Computed values

* monoclinic HfO2, point defect Mn_Hf, charge -2, spin 5/2, about C1 symmetry, nucleus: O with 3 Hf at 2.08 to 2.20 Å and 1 Mn at 2.34 Å, 2.34 Å from the atom with the most spin: DFT-HSE06 principal ¹⁷O hyperfine value (smallest in size) -4.22 MHz, principal ¹⁷O hyperfine value (middle in size) -4.52 MHz, principal ¹⁷O hyperfine value (largest in size) -7.84 MHz, core-polarization part of the isotropic ¹⁷O hyperfine coupling 0.57 MHz